According to PBE0-D3(BJ) on r2SCAN+rVV10 geometries, one HCl molecule in organosilicate glass (SiCOH) with one methyl group to each Si (modelled as Si22C22O33H66) (remark: not checked against measurements; the glass is a bond-switching model) has a binding energy at the deepest site in the host (free gas as zero, negative if bound, median across 5 cells) of -0.43 eV.
According to RPBE ΔSCF on r2SCAN+rVV10 geometries, a C atom (in C2H6N; bonded to 3 H and N; one of 2 alike) of the adsorbed product of the step SiMe3(NMe2) → SiMe3* + NMe2* on 0.5 ML O(3-fold hollow)/Mo(110)-(2×1) (0.89 nm⁻² coverage) (remark: not checked against measurements; the product may have lower forms) has a C 1s binding energy plus the adsorbate-free surface's work function, minus the 1s binding energy of C bonded to 3 H and one N in gas-phase Me3SiNMe2 of -1.02 eV.
According to PBEsol on rescaled r2SCAN geometries, an additional F atom in a-TiN (in one cell, at the highest saddle of the easiest endless path, with nearby atoms Ti 1.94, Ti 2.05, N 2.16, Ti 2.25 Å away, without zero-point energy) (remark: not checked against measurements; a cell of the glass isn't fully settled; a most stable site has a host atom moved to another place, and a lower one may have been missed; for H in metallic glasses such barriers are mostly above the measured ones; a learned potential made the glass) has an Ea for diffusion of 3.45 eV.
According to rev-vdW-DF2, CH3N adsorbed on Ru/Si-terminated CsCl-type RuSi(110) has a net Bader charge of the adsorbate of -1.04 e, a work function shift on adsorption at 1 adsorbate per 0.97 nm² of -0.40 eV and an upper end of the adsorbate's harmonic vibrational spectrum of 3000 1/cm.
At the r2SCAN+rVV10 level, non-polar orthorhombic HfO2 (space group Pbcn) doped with 6.25 cat.% Al and charge-balanced by oxygen vacancies on 1.56% of oxygen sites (coherent with the (001) plane of the polar phase at 0% biaxial strain, in its own most stable orientation, one SQS supercell (Hf30Al2O63)) (remark: not checked against measurements) shows a smallest of the three pseudocubic lattice parameters of 4.998 angstrom, an intermediate pseudo-cubic cell parameter of 5.223 angstrom and a longest pseudocubic axis of 5.543 angstrom.
According to r2SCAN-D4//ωB97X-D3(BJ), gaseous Zr(vinyl)(OMe)3 (name: trimethoxo(vinyl)zirconium) (remark: not checked against measurements; the ion is at best metastable) has an adiabatic EA of -0.15 eV and a vertical electron detachment energy of the anion of 0.76 eV.
At the transition-state theory on rev-vdW-DF2//r2SCAN+rVV10 (no better than guessing on published processes) level, the initial uptake of bis(ethylcyclopentadienyl)ruthenium after the inhibitor butylphosphonic acid (100 Pa; a layer with a one-molecule gap in each cell wherever it stays, which leaves SiOCH with none) on bare Mo(110) versus methylated amorphous SiO2 (a model of SiOCH), with 2.8 Si-CH3 and 1.4 OH per nm² (precursor at 10 Pa) (remark: this method missed its lab check on sticking probabilities; first steps on ideal surfaces, not a film's selectivity; one patch of a glass that a learned potential made; the slab may have a lower form; this approach missed its lab check on selectivity; uptake on Mo(110) may be too low; uptake on SiOCH may be too high) shows a log10 of the ratio of the uptake rate on Mo(110) to that on SiOCH at 250 °C of -24.2.
At the r²SCAN level, C on Si's site next to interstitial H in beta-Si3N4 in P63/m (charge -3, C1 symmetry, local vibrational mode: the highest of 3 found about its light atoms, mainly a stretch of C-H) (remark: further local modes may be missing) shows a 1D anharmonic fundamental frequency along this mode of 3118 1/cm, an anharmonic first-overtone frequency of 6105 1/cm, an anharmonic fundamental frequency with H replaced by D of 2314 1/cm, a hydrogen-to-deuterium ratio of anharmonic vibrational wavenumbers of 1.348 and a relative anharmonic shift from the harmonic wavenumber of -3.9 %.
According to r2SCAN+rVV10, Y substituting for Hf paired with an O vacancy at the 180° domain wall on (010) in polar orthorhombic (Pca2₁) HfO2 (with the tetragonal pattern reversed and the polar layers in register, which is locally Pbca, charge +1, defect at (0, 0, 0) and (0.25, -0.25, -0.25) of the non-polar parent's cell, 3-fold O site, one defect per 53 Å² of wall, wall moving with oxygen staying in its cation tetrahedron) (remark: not checked against measurements; uncorrected for its images' field, which can attract the wall) has an easier-direction activation barrier for a domain-wall step across the defect of 0.479 eV, an activation energy for the domain wall to step through the defect (harder direction) of 0.753 eV, an overall energy barrier for the domain wall to pass the defect, easier direction of 2.222 eV and an Ea for domain-wall motion past the defect (overall, hard direction) of 2.365 eV.
At the r²SCAN level, an In atom (bonded to 6 O; to 5 O without the defect; 2.96 Å from the defect) at interstitial H (charge -1; as a hydroxyl; nearest metals In at 2.6 Å, In at 2.7 Å, In at 3.0 Å, In at 3.0 Å and In at 3.1 Å) in amorphous In-Ga-Zn oxide (In:Ga:Zn = 3:1:2) (remark: such values missed their lab check, which had only other elements; a learned potential made the glass; the structure isn't a minimum in HSE06; it may ionize in a larger cell; metals trap two of the electrons, and in HSE06 such forms are almost never as stable as charge +1; includes a lasting rearrangement of the glass) shows a ¹¹⁵In NQCC (C_Q) of 116 MHz and a quadrupolar asymmetry of 0.22.
At the rev-vdW-DF2 level, Al(N(CH3)2)2(Me-AMD) adsorbed on the Al/Sc-terminated Al3Sc(111) surface (Me-amd: N,N'-dimethylacetamidinate) shows an aluminum–carbon bond length in the adsorbate of 2.39 angstrom and a d_C–C of the adsorbed species of 1.50 angstrom.
According to RPBE//rev-vdW-DF2, the formation of HI* and Al* from AlI* and H* on the Al-terminated Al3Ta (110) facet (remark: this method puts whole depositions too far uphill; the surface itself rearranges) has a ΔE_rxn (species adsorbed separately) of 0.94 eV.
At the scalar-relativistic r2SCAN level, an isolated pair of neutral Rb and Zr atoms (lowest electronic state found, spin-unrestricted) shows an expectation value of the total spin-squared operator S² at r = 2.2 Å of 3.79, an expectation value of the total spin-squared operator S² at r = 2.4 Å of 3.80, an expectation value of the total spin-squared operator S² at r = 2.6 Å of 3.81, an expectation value of the total spin-squared operator S² at r = 2.8 Å of 3.82 and an expectation value of the total spin-squared operator S² at r = 3 Å of 3.83.
At the r2SCAN+rVV10//rev-vdW-DF2 level, the CH3I(a) → CH3(a) + I(a) step on the C49-TiSi2(021) slab terminated by Si (bulk cell with a < c < b) (remark: the same calculation in rev-vdW-DF2 missed its lab check) shows an ETS − EIS, with the adsorbed reactant as initial state of 0.63 eV and a transition-state energy referenced to the vapour-phase reactant of 0.09 eV.
At the GGA-PBEsol level, InP in F-43m (sheared along [001] on (110), cell otherwise free to relax) (remark: the same calculation in r2SCAN missed its lab check) shows an ideal shear strength (first maximum of the true stress) of 10.2 GPa.
According to RPBE//rev-vdW-DF2, the reaction CH3C(CH2)CH2* → tmm* + H* on Al-terminated RuAl(100) (tmm: trimethylenemethane) has an ETS − EIS, with the adsorbed reactant as initial state of 1.10 eV.
According to r²SCAN, the 12 O atoms (those within 4 Å of the defect) at an O vacancy (charge 0; the missing O was bonded to 2 In and 2 Zn; nearest metals In at 1.7 Å, In at 2.2 Å, Zn at 2.2 Å, Zn at 2.6 Å and In at 3.4 Å) in amorphous In-Ga-Zn oxide (In:Ga:Zn = 4:2:3) (remark: not checked against measurements; a learned potential made the glass) has an average initial-state O 1s core-level binding energy shift relative to the same atoms in the defect-free structure of -0.07 eV.
According to RPBE on rescaled r2SCAN geometries, a free-standing 1.56 nm diameter [111] nanowire of IrAl in Pm-3m (74 atoms per repeat, as Al37Ir37, 300 K, current along the wire) (remark: not checked against measurements; the k-mesh may miscount a channel) has a ballistic Landauer conductance of 9.92 G₀, a ballistic Landauer conductance per cross-sectional area G/A of 0.392 ×10¹⁵ S/m², a ballistic conductance per area normalized to the bulk value of 1.20 and a conductivity relative to bulk at the same constant relaxation time of 0.471.
According to HSE06 on r2SCAN+rVV10 geometries, 5-layer WS2 with AbA CaC AcA CaC AbA stacking (stacking listed bottom to top, anions in uppercase) (remark: not checked against measurements) has a VBM at Γ relative to the vacuum level above of -5.576 eV, a wavefunction weight on layer 1 from the bottom at the valence band edge Ev of 7 %, a wavefunction weight on layer 2 from the bottom at the valence band edge Ev of 26 %, a wavefunction weight on layer 3 from the bottom at the valence band edge Ev of 34 %, a wavefunction weight on layer 4 from the bottom at the valence band edge Ev of 26 % and a wavefunction weight on layer 5 from the bottom at the valence band edge Ev of 7 %.
At the HSE06 on r2SCAN geometries level, a Ga atom (neighbours O at 1.84, 1.85, 1.86 and 1.86 Å; nearest metal In at 3.04 Å; 1.95 Å from the defect) at an O vacancy (charge +2; the missing O was bonded to 2 In, 1 Ga and 1 Zn; nearest metals Zn at 1.9 Å, Ga at 2.0 Å, In at 2.3 Å, In at 3.1 Å and In at 3.6 Å) in a-InGaZnO4 at a low density of 5.24 g/cm³ (remark: such values missed their lab check; a learned potential made the glass; includes a lasting rearrangement of the glass) shows a ⁷¹Ga quadrupole coupling constant (C_Q) of 6.9 MHz and a quadrupolar asymmetry of 0.84.
At the B2GP-PLYP-D3(BJ)//ωB97X-D3(BJ) level, gaseous CoBr (name: cobalt monobromide) (remark: not checked against measurements; spin-contaminated; an electronic state is unsure; not a one-electron transition, so may not be a spectrum's first strong band) shows an IP_vert of 8.11 eV.
According to r2SCAN+rVV10, a 6-atom Ni cluster on Ru(0001), with a quarter layer of O in hcp hollows (2×2) (unreacted with the surface) (remark: this method missed its lab check; a larger cell may hold a lower, longer shape; rests on an intact structure that is metastable against reacting with the surface; the program warned about an electronic state; the slab's magnetism may be an artefact) has an energy of the heaped or upright form less the flat-lying form of 0.77 eV.
At the PBE0-D3(BJ)//ωB97X-D3(BJ) level, the unimolecular decomposition of FeH(CO)4(g) to Fe(CO)4(g) and H(g) (remark: not checked against measurements; a ground state's spin is unsure) shows a bond strength (BDE, 0 K) of 2.46 eV.
According to RPBE-D3//r2SCAN+rVV10, AlCl3/Si(100)-(2×1)-H (one H bonded to each dimer atom) (intact molecule, surface coverage 0.85 nm^-2) (remark: not checked against measurements) has an Ead referenced to 0.5 Al2Cl6 of -0.09 eV.